DFT results

Q: What does PBE give for GST-124 (I-4m2) (remark: doubtful: it includes the strain energy of another functional's geometry)?
A: The energy relative to the R-3m structure is 9.44 meV/atom.

Task: estimate the PET-MAD-S 1.6 (machine-learned potential) result for WS2 (Pa-3) (remark: doubtful: it includes the strain energy of another functional's geometry).
Answer: energy relative to the R-3m structure 301.9 meV/atom

Task: estimate the LDA result for elemental antimony (Pm-3m) (initial space group: Pm-3m) (remark: doubtful: it includes the strain energy of another functional's geometry).
Answer: energy relative to the R-3m structure 0.01 meV/atom

Q: What does EAM (force field) give for AuAg (Pm-3m)?
A: The energy relative to the R-3m structure is 74.27 meV/atom.

Task: estimate the PBE result for cadmium dichloride (P-3m1) (remark: doubtful: it includes the strain energy of another functional's geometry).
Answer: energy relative to the R-3m structure 0.98 meV/atom

Q: What does r2SCAN+rVV10 give for rock salt carborundum (Fm-3m) (remark: doubtful: it includes the strain energy of another functional's geometry)?
A: The energy relative to the R-3m structure is -57.47 meV/atom.

Task: estimate the LDA result for zinc blende Sn<sub>0.5</sub>Ge<sub>0.5</sub> (remark: doubtful: it includes the strain energy of another functional's geometry).
Answer: energy relative to the R-3m structure -80.08 meV/atom

Task: estimate the MACE-MPA-0 (machine-learned potential) result for bcc metallic silver.
Answer: energy relative to the R-3m structure 22.77 meV/atom